First-principles data

Compound	Space group	Case	Functional	Result
Ga₃AuBa₂Ge₄	P4̄m2	Au-197 Moessbauer spectrometry	r2SCAN meta-GGA	Mössbauer quadrupole splitting of gold -0.61 mm/s; zz component of the Au electric-field-gradient tensor in its principal axis system -5.78 ×10²¹ V/m²; electric field gradient asymmetry η at the gold nucleus 0.00
PdIrLa₂	Amm2	Ir-193 Moessbauer spectrometry	r2SCAN meta-GGA	Mössbauer quadrupole splitting of iridium 1.44 mm/s; zz component of the Ir electric-field-gradient tensor in its principal axis system 8.95 ×10²¹ V/m²; electric field gradient asymmetry η at the iridium nucleus 0.53